formula; symmetry; case; method; result
tetragonal V4W5 (100) surface; I4/mmm; slab thickness = 9.2 Å; PET-OMat-S (machine-learned potential); surface formation energy 3.19 J/m2
trigonal Ge6SSe4Te; P3m1; neutral Te vacancy (V_Te), relative to the pure elements, supercell of 48 atoms; DFT (r2SCAN); formation enthalpy 1.72 eV
hexagonal MoSi2C3; P63mc; neutral C vacancy (V_C) (next to 4 Si), calculated in a cell of 48 atoms; hybrid DFT (HSE06); density of states within about 0.4 eV of the Fermi energy 0.234 states/eV per atom
Ca2VIr3; P63/mmc; (10-10) surface, 14.2 Å film; HSE12; density of states within about 0.2 eV of the Fermi energy 0.397 states/eV per atom
monoclinic Cu2InAlS2Se2; C2; neutral Cu vacancy (V_Cu) (site 1 of 2), relative to the pure elements, supercell of 32 atoms; DFT (PBEsol); formation enthalpy 0.59 eV
trigonal CoCu2Al3 (11-20) surface; P3m1; slab thickness = 6.8 Å; r²SCAN+rVV10; "density of states within about 0.2 eV of the Fermi energy 0.425 states/eV per atom; maximum spin magnetic moment on a single atom 1.658 Bohr magnetons"
tetragonal TiVAs (100) surface; P4/nmm; slab thickness = 7.1 Å; MS0; density of states within about 0.2 eV of the Fermi energy 0.581 states/eV per atom
monoclinic Cd3HgS3Se; Cm; -; hybrid DFT (HSE06); computed E_gap 1.41 eV